First-principles data

Within r²SCAN, orthorhombic Ge3Sb3Sc10 [Amm2, No. 38] is found to have a calculated E_gap of 0.00 eV.
triclinic Ag8BiGa7S8Te8 [P1, No. 1] was studied in HSEsol, where its calculated E_gap equals 1.60 eV.
tetragonal AsIZn2 [I-42d, No. 122] was studied in HSE06, where its calculated E_gap equals 2.14 eV.
rhombohedral CdGa4SSb4 [R3m, No. 160] was studied in HSE06, where its calculated E_gap equals 0.70 eV.
linnaeite (tricobalt tetrasulfide) was studied in r²SCAN, where its calculated E_gap equals 0.48 eV.
orthorhombic GeP4Rb2Zn3 [C222, No. 21] was studied in HSE06, where its calculated E_gap equals 0.81 eV.
Within DD-RSH-CAM with spin-orbit coupling, monoclinic Se5Sn [C2/m, No. 12] is found to have a calculated E_gap of 0.75 eV.
tetragonal CdNa2S4Sn [I-4, No. 82] was studied in HSE06, where its calculated E_gap equals 3.07 eV.
Tl2Ag2GeTe4 [Fmm2] was studied in HSE06, where its calculated E_gap equals 0.79 eV.
phenacite-type germanium nitride (start: r²SCAN) was studied in GW (G0W0 from r²SCAN), where its calculated E_gap equals 4.13 eV.
tetragonal HfNbO4 [I4_1md, No. 109] was studied in r²SCAN, where its calculated E_gap equals 0.30 eV.
Within DD-r²SCANH with spin-orbit coupling, zincblende magnesium selenide [F-43m, No. 216] is found to have a calculated E_gap of 4.52 eV. Experimentally, it has a band gap of 4.05 eV (zinc blende, 300 K).